Simulation summary

DFT-PBEsol run on C (Fd-3m), +2.4% uniaxial strain along [111] finished: minimum optical phonon frequency ω_min at the Γ point (imaginary modes negative) = 1234 cm^-1, one-third of the trace of the high-frequency dielectric tensor = 5.845, polarization-averaged long-wavelength refractive index = 2.418, linear birefringence (e-ray index minus o-ray index) = 0.066 [experiment: unstrained C (diamond, Fd-3m): electronic permittivity 5.7 (square of refractive index), refractive index 2.4 (293 K); unstrained C (graphite, P63/mmc): size of the birefringence 0.5 (single crystal)]
rVV10 run on ZrHfS3Se (P3m1) finished: minimum optical phonon frequency ω_min at the Γ point (imaginary modes negative) = 25.81 cm^-1
DFT-r2SCAN run on NbIrCo (P63/mmc), +1.2% uniaxial strain along [11-20] finished: minimum optical phonon frequency ω_min at the Γ point (imaginary modes negative) = 102.6 cm^-1
rev-vdW-DF2 run on AuPS2 (Pm), -1% biaxial strain in the (100) plane finished: minimum optical phonon frequency ω_min at the Γ point (imaginary modes negative) = 93.25 cm^-1
DFT-PBEsol run on Sr4Ir4CdInSi2 (I4mm) finished: minimum optical phonon frequency ω_min at the Γ point (imaginary modes negative) = 54.06 cm^-1
rVV10 run on ZrTi2S2Se4 (P3m1), on the lattice of ZrSn2S2Se4 finished: minimum optical phonon frequency ω_min at the Γ point (imaginary modes negative) = -109.1 cm^-1
DFT-r2SCAN run on Li2Au2SnPbO4 (C2) finished: minimum optical phonon frequency ω_min at the Γ point (imaginary modes negative) = -25.27 cm^-1, one-third of the trace of the high-frequency dielectric tensor = 6.560, polarization-averaged long-wavelength refractive index = 2.561
DFT-r2SCAN run on lutetium arsenate (I41/amd), at 6 GPa finished: minimum optical phonon frequency ω_min at the Γ point (imaginary modes negative) = 50.74 cm^-1, one-third of the trace of the high-frequency dielectric tensor = 3.454, polarization-averaged long-wavelength refractive index = 1.859, linear birefringence (e-ray index minus o-ray index) = 0.109
DFT-HSE06 run on KNaRbIrH6 (F-43m) finished: minimum optical phonon frequency ω_min at the Γ point (imaginary modes negative) = -293.1 cm^-1
DFT-HSE06 run on Ta2Pb (I4/mmm), -3.6% biaxial strain in the (110) plane, other dimensions held finished: minimum optical phonon frequency ω_min at the Γ point (imaginary modes negative) = 131.4 cm^-1
MACE-MPA-0+D3(BJ) (machine-learned potential) run on SrRuTeO6 (P312), -1.6% uniaxial strain along [0001] finished: minimum optical phonon frequency ω_min at the Γ point (imaginary modes negative) = 125.3 cm^-1
DFT-r2SCAN run on BaPtWO6 (P312) finished: minimum optical phonon frequency ω_min at the Γ point (imaginary modes negative) = 81.58 cm^-1, one-third of the trace of the high-frequency dielectric tensor = 4.716, polarization-averaged long-wavelength refractive index = 2.172, linear birefringence (e-ray index minus o-ray index) = -0.512
HISS run on NbAl2Mn3 (P4/mmm) finished: minimum optical phonon frequency ω_min at the Γ point (imaginary modes negative) = 115.1 cm^-1
HSEsol run on MoCo (Pmma) finished: minimum optical phonon frequency ω_min at the Γ point (imaginary modes negative) = 74.43 cm^-1
PET-OMAD-S (machine-learned potential) run on NiAs-type SnCu finished: minimum optical phonon frequency ω_min at the Γ point (imaginary modes negative) = 116.5 cm^-1
DFT (LDA) run on CdGaAsS (R3m) finished: minimum optical phonon frequency ω_min at the Γ point (imaginary modes negative) = 50.28 cm^-1
DFT-PBEsol run on CdZn2STe2 (I-4m2), +3% uniaxial strain along [001], other dimensions held finished: minimum optical phonon frequency ω_min at the Γ point (imaginary modes negative) = 39.84 cm^-1
DFT-r2SCAN run on WAg8 (I4/mmm) finished: minimum optical phonon frequency ω_min at the Γ point (imaginary modes negative) = -39.26 cm^-1
DFT-r2SCAN run on Ta2W4Mo (R-3m), +1.6% uniaxial strain along [0001], other dimensions held finished: minimum optical phonon frequency ω_min at the Γ point (imaginary modes negative) = 129.8 cm^-1
DFT-PBEsol run on IrSnS (P21/c) finished: minimum optical phonon frequency ω_min at the Γ point (imaginary modes negative) = 91.05 cm^-1
WC run on AgGaSSe (I212121) finished: minimum optical phonon frequency ω_min at the Γ point (imaginary modes negative) = 17.24 cm^-1
Hartree-Fock run on AgZn2GaSe4 (I-42m), -2.4% uniaxial strain along [110] finished: minimum optical phonon frequency ω_min at the Γ point (imaginary modes negative) = 56.44 cm^-1
DFT (LDA) run on Ga3PAs2 (I-4m2) finished: minimum optical phonon frequency ω_min at the Γ point (imaginary modes negative) = 72.14 cm^-1
rVV10 run on Ga2Se2Te (R3m) finished: minimum optical phonon frequency ω_min at the Γ point (imaginary modes negative) = -70.79 cm^-1